1. Hf5FeSb2 (C2/c), Mo substituting for Fe, 1 in 4: LDA (remark: doubtful: it includes the strain energy of another functional's geometry) substitution energy 0.95 eV
2. ScPt₂Ag (I4/mmm), Zr-for-Sc substitution, substitution level 1/8: PBEsol substitution energy 0.04 eV
3. Hf₃Zr₃IrSb₂ (P31m), Mo-for-Zr substitution, substitution level 1/9: MS-PBEl (remark: doubtful: it includes the strain energy of another functional's geometry) substitution energy 1.94 eV
4. A15 niobium-germanium (Pm3̄n), Zn-for-Nb substitution, substitution level 1/24: r²SCAN+SOC substitution energy 0.40 eV
5. AgHg₂AlSe₄ (I4̄2m), In-for-Hg substitution, substitution level 1/8: r2SCAN substitution energy -0.32 eV
6. MgRh2 (Fd-3m), Ba substituting for Mg, 1 in 8: r2SCAN (remark: doubtful) substitution energy 1.18 eV
7. molybdenum ditelluride (MoTe₂), vanadium-for-Mo substitution in a sheet, substitution level 1/12: r2SCAN (remark: doubtful) substitution energy 0.11 eV
8. NbWMo₆ (P4/mmm), Bi-for-W substitution, substitution level 1/4: optPBE-vdW (remark: doubtful: it includes the strain energy of another functional's geometry) substitution energy 2.45 eV